Computed values

With LDA+U, we obtain for Co$_3$ZnF$_8$ in P2/m an average volume per atom of 11 Å³ per atom.